Formula, Space group, Theory, a-axis lattice constant [Å], b-axis length [Å], c [Å], Density ρ [g cm⁻³], Average nearest-neighbor distance ⟨dNN⟩ [Å], Average distance between W and its 8 nearest neighbours [Å]
V6W, P-1, r²SCAN, 4.249, 4.991, 5.017, 8.488, 2.585, 2.611